Calculated properties

wurtzite AlN (space group P63mc), interstitial Fe, charge +2, no free-carrier scattering, 1e20 defects/cm³; PBEsol (partly with r2SCAN force constants) + T-matrix and Boltzmann transport (remark: the same calculation in r2SCAN missed its lab check on dopants that give free carriers; the defect's scattering is probably a little low); defect contribution to the mean phonon scattering rate at 2 THz 0.88 ns⁻¹; defect contribution to the mean phonon scattering rate at 3 THz 4.8 ns⁻¹; defect contribution to the mean phonon scattering rate at 4 THz 16 ns⁻¹; defect contribution to the mean phonon scattering rate at 6 THz 83 ns⁻¹; defect contribution to the mean phonon scattering rate at 8 THz 120 ns⁻¹; defect contribution to the mean phonon scattering rate at 12 THz 150 ns⁻¹
(2×1)-reconstructed Si(100) surface with each dimer atom capped by one H, surface Si atom (bonded to 3 Si, and to O of the adsorbate; level with the adsorbate-free surface's top heavy atom) beside reacted trifluoroacetylacetone (enol) (turned into C5H6F3O2 (with H from the slab, on Si)), at a coverage of 0.85/nm²; r2SCAN ΔSCF on r2SCAN+rVV10 geometries (remark: its lab check passed, but had no case like this; other products may be lower); binding energy E<sub>b</sub> of the silicon 2p3/2 level with respect to the vacuum level of the surface without adsorbates (calibrated to one measured line) 104.83 eV; Si 2p3/2 binding energy shift relative to the substrate peak 0.98 eV; Si 2p3/2 XPS shift due to initial-state effects, measured from the substrate's own peak 0.66 eV; Si 2p3/2 XPS shift due to final-state effects, measured from the substrate's own peak 0.32 eV
pair of neutral O and Ne atoms in vacuum, lowest-energy electronic solution found, vs. two non-interacting atoms; scalar-relativistic PBE0 (remark: not checked against measurements); V(r = 1.3 Å) 4.751 eV; V(r = 1.4 Å) 3.818 eV; V(r = 1.5 Å) 3.062 eV; V(r = 1.6 Å) 1.994 eV; V(r = 1.8 Å) 0.838 eV; V(r = 2 Å) 0.344 eV
low quartz (silica), Pt<sub>Si</sub> center, atoms exchanged with reservoirs of the pure elements; r2SCAN with HSE06 band edges (remark: not converged with the cell's size; not checked against measurements); midgap formation energy 11.12 eV; q minimizing the formation energy E<sub>f</sub>(q) at E<sub>F</sub> = E<sub>g</sub>/2 above the VBM -1 e